First-principles data

r2SCAN ΔSCF on r2SCAN+rVV10 geometries predicts that a surface Ga atom (bonded to 4 O, and to O of the adsorbate; 1.0 Å below the adsorbate-free surface's top heavy atom) beside the adsorbed product of the step O-Ti(OiPr)3* + H2O → O-Ti(OH)(OiPr)2* + iPrOH (earlier: Ti(OiPr)4 binds at O-H and loses OiPr as iPrOH) on am-InGaZnO<sub>4</sub> with a surface OH concentration of 6.9 per nm² (at a coverage of 0.86/nm²) (remark: its lab check passed, but had no case like this; one small patch, and a learned potential made the glass; the surface is metastable, as it has a lower form; its calibration, in a metal, may not carry over; the product may have lower forms) has a Ga 2p3/2 binding energy (referenced to the vacuum level of the adsorbate-free surface, calibrated to one measured line) of 1122.02 eV.
PBEsol ΔSCF on r2SCAN+rVV10 geometries predicts that a Ga atom (bonded to 3 Cl, and to O of the surface) of intact adsorbed GaCl3 on am-HfO<sub>2</sub> with a surface OH concentration of 6.7 per nm² (at a coverage of 0.84/nm²) (remark: its lab check passed, but had no case like this; one small patch, and a learned potential made the glass; its calibration, in a metal, may not carry over; a bond of the surface opens) has a Ga 2p3/2 binding energy (referenced to the vacuum level of the adsorbate-free surface, calibrated to one measured line) of 1122.88 eV.
HSE06 ΔSCF on r2SCAN+rVV10 geometries gives a surface Ga atom (bonded to 3 As, and to O of the adsorbate; 0.6 Å below the adsorbate-free surface's top heavy atom) beside intact adsorbed MeOH on pristine In<sub>0.5</sub>Ga<sub>0.5</sub>As (110) facet (at a coverage of 0.69/nm²) (remark: its lab check passed, but had no case like this; the alloy is an ordered stand-in; its calibration, in a metal, may not carry over) a Ga 2p3/2 binding energy (referenced to the vacuum level of the adsorbate-free surface, calibrated to one measured line) of 1121.96 eV.
PBEsol ΔSCF on r2SCAN+rVV10 geometries predicts that a surface Ga atom (bonded to 4 O, and to O of the adsorbate; 1.9 Å below the adsorbate-free surface's top heavy atom) beside the adsorbed product of the step OH* + H2O2 → OOH* + H2O on hydroxylated β-Ga<sub>2</sub>O<sub>3</sub>(010) at a terminal OH coverage of 5.8 nm⁻² and a bridging OH coverage of 5.8 nm⁻² (at a coverage of 0.73/nm²) (remark: its lab check passed, but had no case like this; its calibration, in a metal, may not carry over; the product may have lower forms) has a Ga 2p3/2 binding energy (referenced to the vacuum level of the adsorbate-free surface, calibrated to one measured line) of 1122.27 eV.
r2SCAN ΔSCF on r2SCAN+rVV10 geometries gives a surface Ga atom (bonded to 3 N, and to Cl of the adsorbate; 0.1 Å below the adsorbate-free surface's top heavy atom; one of 2 alike) beside intact adsorbed HfCl4 on pristine GaN (10-10) facet (at a coverage of 1.01/nm²) (remark: its lab check passed, but had no case like this; its calibration, in a metal, may not carry over) a Ga 2p3/2 binding energy (referenced to the vacuum level of the adsorbate-free surface, calibrated to one measured line) of 1122.56 eV.
r2SCAN ΔSCF on r2SCAN+rVV10 geometries predicts that a Ga atom (in C2H5Ga; bonded to C, and to 3 Pd of the surface) of reacted GaEt3 (split into C2H5Ga (on Pd) and 2 × C2H5 (on Pd)) on clean (111) surface of palladium (at a coverage of 0.95/nm²) (remark: its lab check passed, but had no case like this; its calibration, in a metal, may not carry over; other products may be lower) has a Ga 2p3/2 binding energy (referenced to the Fermi level, calibrated to one measured line) of 1116.19 eV.
HSE06 ΔSCF on r2SCAN+rVV10 geometries predicts that a Ga atom (bonded to 3 C, and to O of the surface) of intact adsorbed GaMe3 on α-quartz SiO2(10-10) with 7.6 vicinal silanols per nm² (coverage 0.76 per nm²) (remark: its lab check passed, but had no case like this; its calibration, in a metal, may not carry over) has a Ga 2p3/2 binding energy (referenced to the vacuum level of the adsorbate-free surface, calibrated to one measured line) of 1122.03 eV.
HSE06 ΔSCF on r2SCAN+rVV10 geometries predicts that a Ga atom (in C2H6Ga; bonded to 2 C, and to 2 O of the surface) of the adsorbed product of the step O-H* + GaMe3 → O-GaMe2* + CH4 on hydroxyl-covered monoclinic ZrO<sub>2</sub>(-111) with a bridging OH density of 4.5 × 10¹⁴ cm⁻² (at a coverage of 0.75/nm²) (remark: its lab check passed, but had no case like this; its calibration, in a metal, may not carry over; the product may have lower forms) has a Ga 2p3/2 binding energy (referenced to the vacuum level of the adsorbate-free surface, calibrated to one measured line) of 1121.32 eV.
HSE06 ΔSCF on r2SCAN+rVV10 geometries predicts that a surface Ga atom (bonded to 3 As, and to Cl and Zr of the adsorbate; 0.6 Å below the adsorbate-free surface's top heavy atom) beside intact adsorbed ZrCl4 on pristine GaAs (110) facet (at a coverage of 0.74/nm²) (remark: its lab check passed, but had no case like this; its calibration, in a metal, may not carry over) has a Ga 2p3/2 binding energy (referenced to the vacuum level of the adsorbate-free surface, calibrated to one measured line) of 1122.13 eV.
RPBE ΔSCF on r2SCAN+rVV10 geometries gives a Ga atom (in a molecule with no bond to the surface; bonded to 3 C) of intact adsorbed GaEt3 on H/Ru(0001) (1 ML, fcc hollow) (at a coverage of 0.99/nm²) (remark: its lab check passed, but had no case like this; its calibration, in a metal, may not carry over; a charge-transfer final state, so the main line may lie higher) a Ga 2p3/2 binding energy (referenced to the Fermi level, calibrated to one measured line) of 1116.16 eV.
r2SCAN ΔSCF on r2SCAN+rVV10 geometries gives a Ga atom (in C4H10Ga; bonded to 2 C, and to 2 O of the surface) of the adsorbed product of the step O-H* + GaEt3 → O-GaEt2* + C2H6 on hydroxylated cubic bixbyite In<sub>2</sub>O<sub>3</sub>(111) (3.4 bridging OH/nm²) (at a coverage of 0.56/nm²) (remark: its lab check passed, but had no case like this; its calibration, in a metal, may not carry over; the product may have lower forms) a Ga 2p3/2 binding energy (referenced to the vacuum level of the adsorbate-free surface, calibrated to one measured line) of 1120.91 eV.